Computed values

* germanium dangling bond with two Si back-bonds and one Ge back-bond near the SiO2/Si0.75Ge0.25(001) interface, Si0.75Ge0.25 relaxed, 1.4 Å into the Si0.75Ge0.25 from interface 1, total charge +1, reaction: Ge-H + H in a bond of the channel → bare Ge + H2: r²SCAN + transition-state theory with a kT/h prefactor (remark: one path at one site in one model; the reactants have a lower arrangement; the same calculation in HSE06 missed its lab check) decadic logarithm of the forward rate constant in 1/s, corrected for zero-point energy, at 125 °C 4.8, decadic logarithm of the forward rate constant in 1/s, corrected for zero-point energy, at 400 °C 8.3
* surface reaction AlI2* + CuCl* → AlClI2* + Cu* on an Al/Cu-terminated η2-CuAl(001) slab in the b < c < a axis setting: RPBE//rev-vdW-DF2 activation barrier with respect to the separately adsorbed reactants 0.34 eV
* beta-Ga2O3, defect pair of nitrogen incorporated on the oxygen sublattice and zinc incorporated on the gallium sublattice, charge +2, at a 4-fold site of Ga and a 3-fold site of O, C1 symmetry, local vibrational mode: the only one, mainly a stretch of O-N: r2SCAN meta-GGA (remark: its lab check passed, but had no case like this) harmonic frequency 1310 cm-1, harmonic LVM frequency (defect nitrogen as ¹⁵N instead of ¹⁴N) 1285 cm-1, harmonic vibrational frequency with ¹⁸O substituted for ¹⁶O at an O site 1.27 Å from the defect N atom 1277 cm-1
* wurtzite-type Al0.75Sc0.25N containing Hf at 6.25% of cation sites and charge-balancing cation vacancies at 2.08% of cation sites, (0001) film, +1% biaxial strain, Al32Sc12Hf3N48 SQS cell, homogeneous polarization switching via the h-BN-like structure: r2SCAN meta-GGA (remark: not checked against measurements) polarisation switching barrier 155.8 meV per formula unit, E_reversed − E_initial (dopants fixed in place) 8.6 meV per formula unit, spontaneous polarisation along c, taken as half the switched charge 95.8 μC/cm²
* wurtzite GaN (P63mc, #186), defect pair of iron incorporated on the gallium sublattice and zinc incorporated on the gallium sublattice, charge 0, spin 2, about C1 symmetry, nucleus: Ga with 4 N at 1.94 to 1.99 Å, 3.19 Å from the atom with the most spin: PBEsol on HSE06 geometries (remark: the isotropic part lacks core polarization) Fermi contact term for ⁶⁹Ga 11.2 MHz, Ga-69 dipolar hyperfine constant A_dip (A∥ = A_iso + 2A_dip) 0.82 MHz
* ALD surface step Ti(CH3)* + H* → Ti* + CH4* on the Si/Ti-terminated Ti5Si3(0001) slab: r²SCAN+rVV10//rev-vdW-DF2 (remark: the same calculation in rev-vdW-DF2 missed its lab check; run without spin, with rev-vdW-DF2's change with spin added; the program warned about an electronic state; the saddle is only one stage's, and another may be higher; DFT didn't follow the whole path) activation barrier with respect to the separately adsorbed reactants 1.76 eV
* single Nb adatom at a close-packed step of W(110): DFT (PBEsol) energy change on moving from the terrace to the foot of the step -0.773 eV
* amorphous indium gallium zinc oxide with an atomic ratio of In:Ga:Zn = 1:2:1, O atom (bonded to 1 In and 2 Ga; 3.41 Å from the defect) at interstitial H (charge -1; as H on metal; nearest metals Ga at 1.6 Å, Zn at 2.1 Å, In at 2.8 Å, Zn at 3.0 Å and Zn at 3.2 Å): HSE06 on r²SCAN geometries (remark: such values missed their lab check; a learned potential made the glass; usually not the lowest form at this charge) ¹⁷O quadrupole coupling constant (C_Q) 5.88 MHz
* hydroxylated α-Al2O3(1-102), with 4.1 terminal OH and 4.1 bridging OH per nm², etch step *Al + *OH + HCl(g) → *Al-Cl + H2O(g) (HCl turning OH into H2O), 1.22 nm² cell: RPBE//r²SCAN+rVV10 (remark: not checked against measurements; a better way to the gas may need less) E_des of the gaseous product 0.92 eV
* 2H polytype of MoSe2 (P63/mmc) with chlorine replacing 6.25% of the selenium (2.0×10²¹ dopant atoms per cm³), bulk, neutral dopants in a periodic supercell, pristine r2SCAN+rVV10 lattice constants, 3m site symmetry, SOC neglected: HSE06 on r²SCAN+rVV10 geometries (remark: not checked against measurements; another form is close in energy, and other methods may prefer it; unreliable, as the coarse k-mesh may polarize the carriers falsely; its carriers are neither clearly free nor bound) minority-spin VBM minus majority-spin VBM 0.129 eV
* clean Rh(111) single-crystal surface, ordered monolayer of the carboxylic acid C12H24O2 (R-COOH → RCOO* + ½ H2, R = undecyl), areal density 4.02 nm⁻², 1-molecule supercell: rev-vdW-DF2 (remark: this kind of calculation missed its lab check; such tilts were far too large) angle between the chain axis and the surface normal 45 deg
* α-cristobalite SiO2(101) surface with 4.9 single silanol groups per nm², band of the torsion of OH bonded to Si (one mode per cell) at the reacting site after the step B-O-H* + HfCl4 → B-O-HfCl3* + HCl (earlier: BCl3 binds at O-H and loses Cl as HCl, then H2O replaces the grafted group's Cl with OH, releasing HCl (twice)), computational cell 1.6 nm² in area: r²SCAN+rVV10 (remark: not checked against measurements; the product may have lower forms) I_IR per cell (E ⊥ surface) 39 km/mol
* amorphous GaZnO_x (Ga/Zn = 1/5), O atom (bonded to 4 Zn; 3.26 Å from the defect) at an O vacancy holding two H (charge 0; as two H on metals; the missing O was bonded to 4 Zn; nearest metals Zn at 2.0 Å, Zn at 2.1 Å, Zn at 2.4 Å, Zn at 2.8 Å and Zn at 2.9 Å): r2SCAN meta-GGA (remark: not checked against measurements; a learned potential made the glass; includes a lasting rearrangement of the glass; with the core hole its sign may differ) O 1s XPS binding energy shift (initial-state approximation) referenced to the mean of all O sites in the defect-free film 0.06 eV, initial-state O 1s core-level binding energy shift relative to the same atom in the defect-free structure 0.03 eV
* F on O's site in amorphous In-Ga-Zn oxide (In:Ga:Zn = 1:3:2), at an O site originally bonded to Ga at 1.86 Å, Ga at 1.89 Å, In at 2.19 Å: r2SCAN meta-GGA (remark: a learned potential made the glass; not checked against measurements; one site in one model) Fermi level, counted upwards from the conduction band minimum, at which the ion takes two electrons and parts into a neutral O vacancy and a distant ion (charge +1) 0.73 eV
* substitutional H at a lattice site 0.8 Å below the stepped Ru(10-15) surface, H in a side position in the vacancy, including vacancy formation: rev-vdW-DF2 (remark: this method missed its lab check on pure metals; metastable, as the impurity lies lower away from the site) substitutional formation energy of H on the Ru site relative to ½ H2(g) and bulk Ru 1.07 eV, solute segregation energy (zero at the corresponding site 3.9 Å deep, negative where this site is more stable) -1.49 eV
* clean Ni(111) single-crystal surface, ordered monolayer of the phosphonic acid C12H27O3P (R-PO(OH)2 → RPO3H* + ½ H2, R = dodecyl), areal density 4.81 nm⁻², 1-molecule supercell: rev-vdW-DF2 (remark: this kind of calculation missed its lab check) monolayer thickness d between the uppermost atoms of the uncoated substrate and of the molecules, neglecting H 17.5 Å
* the aqueous cleavage of the Si-O bond of Si(CH3)2(OH)-OSiH3 (a cluster model of a low-k organosilicate) by water (helped by NH3), 3 further explicit waters, etchant at 1 mol/L, associative path: ωB97M-V/C-PCM//B3LYP-D4 (remark: this method missed its lab check) ΔG_RC relative to isolated reactants (T = 25 °C) 30.8 kJ mol⁻¹, G(adduct intermediate) − G(separated reactants) at 25 °C 83.4 kJ mol⁻¹, Gibbs free energy of TS2 (Si–O bond cleavage) relative to the separated reactants at 25 °C 85.8 kJ mol⁻¹, Gibbs free energy change from the separated reactants to the product complex at 25 °C 32.8 kJ mol⁻¹
* wurtzite AlN (P63mc, #186), defect pair of boron incorporated on the aluminum sublattice and the hydrogen interstitial, total magnetic moment 1 μB for q = 0 and 0 μB for q = -1, metastable configuration at q = 0: DD-r²SCAN (remark: one charge is never the lowest (negative U); such values missed their lab check) reorganization energy in charge state 0, from the optimized geometry of charge state -1 0.88 eV, S_HR in charge state 0, from the geometry of charge state -1 13, effective vibrational quantum ħΩ at charge 0 along the generalized coordinate Q between charge states 0 and -1 62 meV, reorganization energy in charge state -1, from the optimized geometry of charge state 0 0.90 eV, S_HR in charge state -1, from the geometry of charge state 0 13, effective vibrational quantum ħΩ at charge -1 along the generalized coordinate Q between charge states 0 and -1 65 meV
* cubic ZnTe (F-43m, #216), [111] tensile deformation with full transverse and shear relaxation: HSE06 on r²SCAN geometries (remark: on a coarse k-mesh that may miss the band edges) band-gap energy at the highest point of the r2SCAN stress–strain curve 1.39 eV
* monoclinic HfO2, defect pair of strontium incorporated on the hafnium sublattice and zirconium incorporated on the hafnium sublattice, charge -1, spin 1/2, about C1 symmetry, nucleus: Sr with 7 O at 2.28 to 2.48 Å, part of the defect, 2.37 Å from the atom with the most spin: HSE06 hybrid DFT (remark: the isotropic part lacks core polarization) ⁸⁷Sr principal hyperfine coupling constant of smallest magnitude -11.5 MHz, intermediate-magnitude principal value of the ⁸⁷Sr hyperfine tensor -11.6 MHz, ⁸⁷Sr A-tensor principal value A_3 (ordered by increasing magnitude) -28.3 MHz
* Si-I, defect pair of substitutional gallium and substitutional sulfur, overall spin moment 0 μB when the defect charge is +1, 1 μB when it is 0: r2SCAN meta-GGA (remark: such values missed their lab check) reorganization energy in charge state +1, from the optimized geometry of charge state 0 0.04 eV, S_HR in charge state +1, from the geometry of charge state 0 1.6, effective vibrational quantum ħΩ at charge +1 along the generalized coordinate Q between charge states +1 and 0 22 meV, reorganization energy in charge state 0, from the optimized geometry of charge state +1 0.03 eV, S_HR in charge state 0, from the geometry of charge state +1 1.5, effective vibrational quantum ħΩ at charge 0 along the generalized coordinate Q between charge states +1 and 0 21 meV
* reaction Ni(CH2CHCH2)(Cp)* → Ni(CH2CHCH2)* + (Cp)* on Ni-terminated δ-Ni2Si(100) (axes b < a < c) precovered with 13.4 Si per nm², slab area 1.05 × 10⁻¹⁴ cm² per cell: optB88-vdW//rev-vdW-DF2 (remark: the same calculation in rev-vdW-DF2 missed its lab check on clean surfaces' barriers; DFT didn't follow the whole path) E_TS relative to the gas-phase reactant -1.82 eV
* gas-phase dissociative electron attachment e⁻ + HfCl2(OMe)2 → HfCl(OMe)2⁻ + Cl: CCSD(T)//ωB97X-D3(BJ) (remark: not checked against measurements) thermodynamic energy threshold E_thr at 0 K 4.57 eV
* amorphous Ga-Zn oxide (Ga:Zn = 1:2), Zn atom (bonded to 4 O at 1.91 to 2.20 Å), defect-free, quenched sample 3: r2SCAN meta-GGA (remark: such values missed their lab check; a learned potential made the glass) ⁶⁷Zn quadrupole coupling C_Q (eQV_zz/h) 21.2 MHz, electric-field-gradient (EFG) asymmetry η 0.75